Calculated properties

compound & space group & case & theory & result \\
\hline
tetragonal BeSO$_4$ (beryllium sulfate) & I-4 & neutral Be self-interstitial, 30-site supercell & PBE0@PBE & calculated widest gap in the density of states around E$_F$ 7.305 eV; calculated ε(lowest unoccupied) − ε(highest occupied) 7.305 eV \\
In6Se5S & Cm & - & PBEsol+D3(BJ) & calculated E$_{gap}$ 0.55 eV \\